Computed values

scalar-relativistic r²SCAN run on isolated Ba⁰–Ba⁰ atom pair, lowest electronic state identified finished: highest occupied orbital energy (1.4 Å apart) = -3.30 eV, highest occupied orbital energy (1.5 Å apart) = -3.32 eV, highest occupied orbital energy (1.6 Å apart) = -3.30 eV, highest occupied orbital energy (1.8 Å apart) = -2.68 eV, highest occupied orbital energy (2 Å apart) = -2.66 eV, highest occupied orbital energy (2.2 Å apart) = -2.61 eV